## aluminium tungstate (space group Pbcn)
r²SCAN results
C44: 52.8 GPa
C66: 32.1 GPa